DFT results

## bare Ru(0001), reaction C4H9S* + NH3 → BuSH + NH2* at a full inhibitor layer of butanethiol (bound by BuSH → C4H9S* + ½ H2; 5.7 per nm²), 1.57 nm² cell
r²SCAN+rVV10 results
remark: this method missed its lab check on layers' densities and losses; a higher saddle may lie on the way
transition-state energy (relative to the separated reactants): 1.25 eV

## reaction Cu(dmap)2* → Cu(dmap)* + dmap* on Al-terminated θ-CuAl2(001) precovered with 15.9 Al per nm², 1.83 nm² cell, dmap: 1-dimethylamino-2-propoxide
harmonic transition-state theory on r²SCAN+rVV10//rev-vdW-DF2 results
remark: the same calculation in rev-vdW-DF2 missed its lab check on clean surfaces' barriers; an adsorbed state may be short-lived; the surface itself rearranges; may be too fast, as any rise to the separated fragments isn't counted
log10 of the forward rate constant in s⁻¹ (200 °C): 10.9
log10 of the forward rate constant in s⁻¹ (300 °C): 10.9
log10 of the forward rate constant in s⁻¹ (400 °C): 11.0

## monoclinic HfO2 [P21/c], Mg on Hf's site, net spin 1 μB at charge -1 and 0 μB at charge -2
HSE06 results
remark: one charge is never the lowest (negative U); the host also self-traps holes; such energies were too low in their lab check
vertical photoionization energy (hole release from charge -1): 2.45 eV

## C_i at the 52.2° Σ75 (3 -4 0)/(2 -11 10) asymmetric GB in RuAl (CsCl type), MLIP stability rank 40/125 (rank 1 most stable), solute coverage 0.75 atoms/nm²
RPBE results
remark: not checked against measurements; the solute changed the boundary's structure
segregation energy from its most stable site in bulk RuAl (negative if bound): -0.18 eV

## Ti3B4 [Immm], (001) top surface, current along [100], single crystal with fully diffuse surfaces
r²SCAN + a Boltzmann size-effect model results
remark: not checked against measurements; its bulk resistivity comes from a calculation that missed its lab check
square-wire resistivity at 295 K (5 nm wide): 19.5 μΩ cm
square-wire resistivity at 295 K (10 nm wide): 14.0 μΩ cm
square-wire resistivity at 295 K (20 nm wide): 11.0 μΩ cm

## a-InGaZnO4 at a low density of 5.24 g/cm³, O atom (bonded to 1 In, 1 Ga and 1 Zn; 3.19 Å from the defect) at an O vacancy holding two H (charge 0; as two H on metals; the missing O was bonded to 2 Ga and 1 Zn; nearest metals Ga at 1.9 Å, Zn at 2.1 Å, Ga at 2.2 Å, In at 3.4 Å and Ga at 3.7 Å)
LAK on r²SCAN geometries results
remark: such values missed their lab check; a learned potential made the glass; the sign means little, as η is near 1
quadrupole coupling C_Q of ¹⁷O: 4.71 MHz

## AlH(N(CH3)2)2 adsorbed on Al-terminated Al3Ti(110)
RPBE//rev-vdW-DF2 results
remark: the same calculation in rev-vdW-DF2 missed its lab check
adsorption energy (negative if bound): -1.51 eV
formation energy (against Al(s), CH4(g), NH3(g) and H2(g)): 3.05 eV

## splitting of SiCl2SiCl3* into SiCl3* + SiCl2* on the mixed cobalt/silicon-terminated CoSi2(110) surface
rev-vdW-DF2 results
Si-Si distance in the transition state (breaking bond): 2.81 Å
magnitude of the transition state's imaginary frequency (rigid slab): 77 cm-1
net Bader charge on the adsorbate in the transition state: -0.28 e
zero-point correction to the forward barrier: -0.03 eV